First-principles data

Formula, Space group, System, Theory, Result
ordered Mg₂.₅Cd₀.₅Zn₂Sn, I4/mmm, +2.4% biaxial strain in the (001) plane, PBEsol, "electronic density of states near the Fermi level (within about 0.4 eV) 0.353 states/eV per atom; strain energy per atom 4.337 meV/atom; average in-plane normal stress (+ tensile, − compressive) 1.637 GPa"
CoMnSi₂, P4/mmm, -, optPBE-vdW, electronic density of states near the Fermi level (within about 0.4 eV) 0.402 states/eV per atom
ordered MoS₁.₇₅Te₀.₂₅, R3m, -, PBEsol, electronic density of states near the Fermi level (within about 0.4 eV) 0.582 states/eV per atom
LaCu2Si2, Fmmm, -, LDA, electronic density of states near the Fermi level (within about 0.4 eV) 0.294 states/eV per atom
AlB2-type scandium diboride, -, -, r²SCAN+D3(BJ)-ATM, electronic density of states near the Fermi level (within about 0.4 eV) 0.272 states/eV per atom; ħω_p (directional average) 5.617 eV; in-plane Drude plasma frequency 5.746 eV; intraband plasma frequency ωp (E ∥ c) 5.351 eV; directionally averaged resistivity–mean free path product 10.46 10⁻¹⁶ Ω m²; basal-plane resistivity scaling figure of merit (ρ0λ) 9.854 10⁻¹⁶ Ω m²
Mo₃NbS₂Se₆, P3m1, -, LDA (VWN), electronic density of states near the Fermi level (within about 0.4 eV) 0.223 states/eV per atom
OTi₂Zr, Cmmm, -, r2SCAN, electronic density of states near the Fermi level (within about 0.4 eV) 0.558 states/eV per atom
CrPt₂W, C2/m, -, HSE06, electronic density of states near the Fermi level (within about 0.4 eV) 0.484 states/eV per atom; degree of spin polarisation around EF 14.29 %; highest spin moment of any atom 3.562 Bohr magnetons
LiAgO, Cmmm, -, LDA, electronic density of states near the Fermi level (within about 0.4 eV) 0.098 states/eV per atom
L10 PtZn, -, on the lattice of MnPt, HSE12, electronic density of states near the Fermi level (within about 0.4 eV) 0.196 states/eV per atom; highest Gamma-point phonon wavenumber of the calculated cell 163.6 cm^-1
ordered MnAl₀.₅In₁.₅, Fmmm, -, r2SCAN, electronic density of states near the Fermi level (within about 0.4 eV) 0.504 states/eV per atom; degree of spin polarisation around EF -17.07 %; highest Gamma-point phonon wavenumber of the calculated cell 284.1 cm^-1; highest spin moment of any atom 3.517 Bohr magnetons
Ba2MgInAu4Zn4, C2/m, -, PBEsol, electronic density of states near the Fermi level (within about 0.4 eV) 0.442 states/eV per atom; highest Gamma-point phonon wavenumber of the calculated cell 218.9 cm^-1; mixing enthalpy with respect to P3̄m1 BaMgAu₂Zn₂ and P3̄m1 BaInAu₂Zn₂ -0.557 meV/atom